PW91 gives PdSn<sub>4</sub> intermetallic (Ccce) a density of states N(E) averaged over approximately E<sub>F</sub> ± 0.2 eV of 0.380 states/eV per atom.
PBE+D3(BJ) predicts that CdI2-type VTe<sub>2</sub> (+2% axial strain in the [0001] direction) has a computed energy gap of 0.00 eV.
PET-OMat-S (machine-learned potential) gives Ta2N (P-31m) (+2.4% uniaxial strain along [0001]) a mean atomic volume of 13.6 Å³ per atom.
PBEsol gives Pt (Fm-3m) a density of states N(E) averaged over approximately E<sub>F</sub> ± 0.2 eV of 1.790 states/eV per atom, a mean Fermi velocity ⟨v<sub>F</sub>⟩ of 4.352 10⁵ m/s, a Hill shear modulus of 70.18 GPa, an E<sub>VRH</sub> of 194.9 GPa, a c<sub>11</sub> of 363.8 GPa and a c<sub>12</sub> of 256.0 GPa. When it is measured, the shear modulus is 64 GPa (approximate, sample dependent), the Young's modulus is 170 GPa (polycrystal, wire), the C11 is 347 GPa (cubic, single crystal, 298 K) and the C12 is 250.7 GPa (single crystal, 300 K).